{"compound": "two-step (AB) thermal ALD of Ir on single-crystal Ir(111), A = IrH(CO)₄, B = H₂", "system": "doses: 10 Pa for 2 s then 100 Pa for 10 s, with 5 s purges", "method": "a mean-field microkinetic model on rev-vdW-DF2 (worse than guessing on published processes)", "remark": "this model missed its lab check; the model has no sink for the precursor's carbon, so any that stays limits growth; unlimited, CVD-like growth from an endless supply of gas, with solid C favoured", "net Ir loading per cycle at T = 100 °C [atoms/nm²]": 4.3, "net Ir loading per cycle at T = 200 °C [atoms/nm²]": 1800, "net Ir loading per cycle at T = 300 °C [atoms/nm²]": 120000}